{"compound": "P_Si point defect near the SiO₂/Si(001) interface", "system": "2.7 Å into the Si from interface 1", "method": "HISS", "remark": "one site in one model; includes a wider rearrangement of the stack; the same calculation in HSE06 missed its lab check", "+1/0 CTL with respect to the VBM of Si [eV]": 0.73}
{"compound": "V_O+F near the interface of the HfO₂/SiO₂/Si(001) stack (model 2)", "system": "0.0 Å into the Si from interface 1, the upper (001) face of Si against SiO2", "method": "TASK", "remark": "one site in one model; a metastable level in HSE06; the same calculation in HSE06 missed its lab check", "+1/0 CTL with respect to the VBM of Si [eV]": 0.88}